Calculations on the dissociation step *Mo(CO)3 → *Mo(CO)2 + *CO on the (321) facet of Mo with RPBE//rev-vdW-DF2 yield an activation energy from the adsorbed reactant of 0.35 eV.
With RPBE//rev-vdW-DF2, we obtain for the decomposition of adsorbed C5H5 to adsorbed cyclo[CCHCHCHCH] and adsorbed H over Co/Si-terminated CoSi(100) (remark: the barrier may be too low, as DFT didn't follow the whole path) an activation energy from the adsorbed reactant of 1.47 eV.
With rev-vdW-DF2, we obtain for CH$_{3}$C(C)C(C)CH$_{3}$(ads) → CH$_{3}$C(C)CCH$_{3}$(ads) + C(ads) on Ru(0001) (remark: this method missed its lab check) an activation energy from the adsorbed reactant of 1.28 eV.
Calculations on the reaction CH3CH2CH2CH* → CH3CH2CH2C* + H* on Rh(211) with RPBE//rev-vdW-DF2 yield an activation energy from the adsorbed reactant of 0.28 eV.
With optB88-vdW//rev-vdW-DF2, we obtain for the reaction AlH(Me-amd)* → Al(Me-amd)* + H* on Ir(111) (Me-amd: N,N'-dimethylacetamidinate) (remark: the same calculation in rev-vdW-DF2 missed its lab check; a bond is so stretched that an adsorbate may be little more than its pieces) an activation energy from the adsorbed reactant of 0.22 eV.
Calculations on the elementary step Ti(NH)Br$_{3}$* → TiBr$_{3}$* + NH* on TiN(100) with mixed N/Ti termination with r2SCAN+rVV10//rev-vdW-DF2 (remark: the same calculation in rev-vdW-DF2 missed its lab check) yield an activation energy from the adsorbed reactant of 2.76 eV.